r2SCAN with semicore states gives an In atom (bonded to 5 O at 2.05 to 2.22 Å) in amorphous In-Ga oxide (In:Ga = 1:2) (defect-free, quenched sample 4) (remark: such values missed their lab check, which had only other elements; a learned potential made the glass) a ¹¹⁵In C_Q of -201 MHz.

r2SCAN predicts that an In atom (neighbours O at 2.11, 2.14, 2.15, 2.25 and 2.31 Å; H at 1.87 Å; nearest metal In at 2.95 Å; 1.87 Å from the defect) at interstitial H (charge -1; as H on metal; nearest metals In at 1.9 Å, In at 2.2 Å, Ga at 2.9 Å, Zn at 2.9 Å and In at 3.1 Å) in amorphous In-Ga-Zn oxide (In:Ga:Zn = 10:1:1) (remark: such values missed their lab check, which had only other elements; a learned potential made the glass; usually not the lowest form at this charge; the sign means little, as η is near 1) has a ¹¹⁵In C_Q of 222 MHz and an asymmetry ηQ of the quadrupole coupling tensor of 0.98.

LAK on r2SCAN geometries gives an In atom (bonded to 6 O; 3.26 Å from the defect) at interstitial H (charge -1; as a hydroxyl; nearest metals In at 2.7 Å, In at 2.7 Å, In at 2.7 Å, In at 2.8 Å and Ga at 3.1 Å) in amorphous InGaZnO_x (In/Ga/Zn molar ratio 3/1/1) (remark: such values missed their lab check, which had only other elements; a learned potential made the glass; metals trap two of the electrons, and in HSE06 such forms are almost never as stable as charge +1; includes a lasting rearrangement of the glass; the sign means little, as η is near 1) a ¹¹⁵In C_Q of 196 MHz.

LAK on r2SCAN geometries gives an In atom (bonded to 6 O; 3.73 Å from the defect) at an O vacancy holding one H (charge -1; as H on metal; the missing O was bonded to 3 In and 1 Zn; nearest metals In at 1.9 Å, In at 2.1 Å, In at 2.6 Å, Zn at 2.7 Å and In at 2.9 Å) in amorphous indium zinc oxide with an atomic In:Zn ratio of 2:1 (remark: such values missed their lab check, which had only other elements; a learned potential made the glass; it may ionize in a larger cell; metals trap two of the electrons, and in HSE06 such forms are almost never as stable as charge +1) a ¹¹⁵In C_Q of -227 MHz.

LAK on r2SCAN geometries gives an In atom (bonded to 5 O at 2.10 to 2.37 Å) in amorphous indium zinc oxide with an atomic In:Zn ratio of 5:1 (defect-free, quenched sample 6) (remark: such values missed their lab check, which had only other elements; a learned potential made the glass) a ¹¹⁵In C_Q of 279 MHz.

r2SCAN with semicore states gives an In atom (bonded to 5 O at 2.10 to 2.30 Å) in amorphous indium gallium oxide with an atomic In:Ga ratio of 1:1 (defect-free, quenched sample 5) (remark: such values missed their lab check, which had only other elements; a learned potential made the glass) a ¹¹⁵In C_Q of 182 MHz.

r2SCAN gives an In atom (bonded to 5 O; to 6 O without the defect; 3.72 Å from the defect) at interstitial H (charge -1; as H on metal; nearest metals Zn at 1.6 Å, In at 1.9 Å, Ga at 2.5 Å, Ga at 3.0 Å and Ga at 3.4 Å) in amorphous In-Ga-Zn oxide (In:Ga:Zn = 1:1:2) (remark: such values missed their lab check, which had only other elements; a learned potential made the glass; usually not the lowest form at this charge; includes a lasting rearrangement of the glass) a ¹¹⁵In C_Q of -236 MHz and an asymmetry ηQ of the quadrupole coupling tensor of 0.88.

r2SCAN gives an In atom (bonded to 6 O; 3.78 Å from the defect) at an O vacancy holding two H (charge 0; as two H on metals; the missing O was bonded to 2 In and 2 Zn; nearest metals Zn at 1.9 Å, In at 2.4 Å, Zn at 2.6 Å, In at 2.8 Å and Zn at 3.0 Å) in amorphous In-Zn oxide (In:Zn = 1:2) (remark: such values missed their lab check, which had only other elements; a learned potential made the glass) a ¹¹⁵In C_Q of -173 MHz and an asymmetry ηQ of the quadrupole coupling tensor of 0.60.

LAK on r2SCAN geometries gives an In atom (bonded to 6 O; 3.77 Å from the defect) at interstitial H (charge -1; as H on metal; nearest metals Ga at 1.7 Å, In at 2.3 Å, Ga at 2.9 Å, Ga at 3.2 Å and In at 3.3 Å) in amorphous In-Ga oxide (In:Ga = 3:1) (remark: such values missed their lab check, which had only other elements; a learned potential made the glass; usually not the lowest form at this charge) a ¹¹⁵In C_Q of 189 MHz.

r2SCAN gives an In atom (bonded to 5 O and 1 H; to 6 O without the defect; 2.08 Å from the defect) at an O vacancy with one H 3.5 Å away (charge -1; as H on metal; the missing O was bonded to 3 In and 1 Zn; the metals nearest to the vacant site are Zn at 1.5 Å, Zn at 1.7 Å, Zn at 1.8 Å, Zn at 2.4 Å and Zn at 3.2 Å) in non-crystalline InGaZnO4 (remark: such values missed their lab check, which had only other elements; a learned potential made the glass; metals trap two of the electrons, and in HSE06 such forms are almost never as stable as charge +1; includes a lasting rearrangement of the glass) a ¹¹⁵In C_Q of 144 MHz and an asymmetry ηQ of the quadrupole coupling tensor of 0.73.

LAK on r2SCAN geometries gives an In atom (bonded to 6 O at 2.16 to 2.24 Å) in amorphous In-Ga oxide (In:Ga = 2:1) (defect-free, quenched sample 3) (remark: such values missed their lab check, which had only other elements; a learned potential made the glass) a ¹¹⁵In C_Q of -63 MHz.

r2SCAN gives an In atom (bonded to 5 O; to 6 O without the defect; 2.65 Å from the defect) at an O vacancy (charge 0; the missing O was bonded to 4 In; nearest metals In at 2.0 Å, In at 2.1 Å, In at 2.2 Å, In at 2.6 Å and Ga at 3.5 Å) in amorphous InGaZnO_x (In/Ga/Zn molar ratio 3/1/2) (remark: such values missed their lab check, which had only other elements; a learned potential made the glass; includes a lasting rearrangement of the glass) a ¹¹⁵In C_Q of 233 MHz and an asymmetry ηQ of the quadrupole coupling tensor of 0.24.

LAK on r2SCAN geometries gives an In atom (bonded to 6 O; to 5 O without the defect; 3.31 Å from the defect) at an O vacancy with one H 3.7 Å away (charge -1; as H on metal; the missing O was bonded to 4 Zn; the metals nearest to the vacant site are Zn at 1.3 Å, Zn at 1.7 Å, Zn at 1.7 Å, Zn at 2.8 Å and In at 3.3 Å) in amorphous indium zinc oxide with an atomic In:Zn ratio of 1:3 (remark: such values missed their lab check, which had only other elements; a learned potential made the glass; it may ionize in a larger cell; metals trap two of the electrons, and in HSE06 such forms are almost never as stable as charge +1; includes a lasting rearrangement of the glass) a ¹¹⁵In C_Q of 137 MHz.

LAK on r2SCAN geometries predicts that an In atom (with a share of the trapped electrons; neighbours O at 2.08, 2.13, 2.13 and 2.32 Å; H at 2.36 Å; nearest metal Ga at 2.78 Å; 2.23 Å from the defect) at an O vacancy with one H 2.2 Å away (charge -1; as H on metal; the missing O was bonded to 3 In and 1 Ga; the metals nearest to the vacant site are Ga at 1.6 Å, In at 2.2 Å, In at 2.5 Å, In at 2.5 Å and Ga at 3.4 Å) in amorphous In-Ga-Zn oxide (In:Ga:Zn = 2:1:2) (remark: such values missed their lab check, which had only other elements; a learned potential made the glass; it may ionize in a larger cell; metals trap two of the electrons, and in HSE06 such forms are almost never as stable as charge +1) has a ¹¹⁵In C_Q of 197 MHz and an asymmetry ηQ of the quadrupole coupling tensor of 0.63.

LAK on r2SCAN geometries gives an In atom (bonded to 6 O; 3.10 Å from the defect) at an O vacancy holding two H (charge +2; as one H on metal and a hydroxyl; the missing O was bonded to 3 In; nearest metals In at 2.1 Å, In at 2.1 Å, In at 2.2 Å, In at 3.0 Å and In at 3.5 Å) in amorphous InGaZnO_x (In/Ga/Zn molar ratio 4/1/1) (remark: such values missed their lab check, which had only other elements; a learned potential made the glass; the structure isn't a minimum in HSE06) a ¹¹⁵In C_Q of 112 MHz.

r2SCAN predicts that an In atom (bonded to 5 O; to 6 O without the defect; 2.62 Å from the defect) at interstitial H (charge -1; as a hydroxyl; nearest metals In at 2.6 Å, In at 2.6 Å, In at 2.6 Å, Ga at 2.7 Å and Zn at 2.9 Å) in amorphous In-Ga-Zn oxide (In:Ga:Zn = 5:1:6) (remark: such values missed their lab check, which had only other elements; a learned potential made the glass; it may ionize in a larger cell; metals trap two of the electrons, and in HSE06 such forms are almost never as stable as charge +1; includes a lasting rearrangement of the glass) has a ¹¹⁵In C_Q of -214 MHz and an asymmetry ηQ of the quadrupole coupling tensor of 0.69.